{"formula": "aqueous [Mn(C2H7NO)(H2O)4]²⁺", "case": "octahedral, sextet, ligand bound by 1 alcohol OH and 1 amine N, protonated at coordinated alcohol O; ligand, in any protonation state: ethanolamine", "xc": "B3LYP-D4/C-PCM with 12 explicit outer waters", "remark": "a structure keeps a stray imaginary mode", "average bond distance between Mn and the amine N of the ligand [angstrom]": 2.250, "mean bond length from Mn to the ligand's alcohol OH [Å]": 2.292, "average Mn–O_w bond distance [angstrom]": 2.228, "count of donated hydrogen bonds to outer-sphere water": 9, "n_HB accepted from outer-shell waters": 4}